{"formula": "Pd6Al5", "sg": "Immm", "xc": "HISS", "density of states N(E) averaged over approximately EF ± 0.4 eV [states/eV per atom]": 0.267}
{"formula": "Ca3SbBr3", "sg": "Pm-3m", "xc": "SCAN", "me* [m₀]": 0.41}
{"formula": "ZrNi2Si2", "sg": "I4/mmm", "case": "As substituting for Ni, 1 in 10", "xc": "HSE06 hybrid DFT", "density of states N(E) averaged over approximately EF ± 0.4 eV [states/eV per atom]": 0.283}
{"formula": "(11-20)-oriented CsClF6 surface", "sg": "R-3m", "case": "5.7 Å film", "xc": "PBEsol+D3", "remark": "doubtful: it includes the strain energy of another functional's geometry", "γ_surf [J m-2]": 0.27}
{"formula": "Ti5Nb2C6N", "sg": "P1", "case": "neutral Ti vacancy defect (VTi) (site 5 of 5), 28-atom cell, from the pure elements", "xc": "r2SCAN+rVV10", "defect formation enthalpy ΔHf [eV]": 7.18}
{"formula": "Mg3ZnCd2Se3Te3", "sg": "Cm", "xc": "PBEsol+D3", "mean atomic volume [Å3/atom]": 28.8}
{"formula": "MgZnSe2", "sg": "P3m1", "xc": "HSE06+D3(BJ)", "calculated maximum gap around the Fermi energy [eV]": 2.761, "calculated HOMO-LUMO energy gap ΔEHL [eV]": 2.761}
{"formula": "cubic Hf3N4", "case": "substitutional Y on the Hf site (YHf), 1 in 12", "xc": "DFT (PBEsol)", "substitution energy [eV]": 1.57}
{"formula": "Nb2CrMn", "sg": "P4/mmm", "xc": "vdW-DF-cx", "density of states N(E) averaged over approximately EF ± 0.4 eV [states/eV per atom]": 0.733}
{"formula": "HfPd2Te6", "sg": "P-3m1", "case": "substitutional Mo on the Pd site (MoPd), 1 in 8", "xc": "PET-MAD-S 1.6 (machine-learned potential)", "remark": "doubtful: it includes the strain energy of another functional's geometry", "substitution energy [eV]": 1.08}
{"formula": "Rh2Ge", "case": "(100) slab, about 11 Å thick, with Ir for the outermost Rh", "xc": "HSE06 hybrid DFT", "density of states N(E) averaged over approximately EF ± 0.2 eV [states/eV per atom]": 0.498}
{"formula": "(110)-oriented Ti3MoNi2 surface", "sg": "P4/mmm", "case": "6.6 Å film", "xc": "HSE06 hybrid DFT", "density of states N(E) averaged over approximately EF ± 0.2 eV [states/eV per atom]": 0.671}
{"formula": "NaLaTiO4", "sg": "P4/nmm", "case": "S substituting for O (5-fold site), 6.25% S", "xc": "r2SCAN meta-GGA", "calculated maximum gap around the Fermi energy [eV]": 2.572, "calculated HOMO-LUMO energy gap ΔEHL [eV]": 2.572}
{"formula": "ZrAuZn2", "sg": "F-43m", "case": "(110) surface, 4.5 Å film", "xc": "HSE06 hybrid DFT", "remark": "doubtful: it includes the strain energy of another functional's geometry", "γ_surf [J m-2]": 1.20}
{"formula": "ordered Hg0.4Zn0.6Te", "sg": "Cm", "xc": "Stillinger-Weber (force field)", "mean atomic volume [Å3/atom]": 30.4}
{"formula": "MgPt5Ag2", "sg": "I4/mmm", "xc": "PET-MAD-S 1.6 (machine-learned potential)", "remark": "without LO-TO splitting", "top zone-centre optical mode [1/cm]": 291}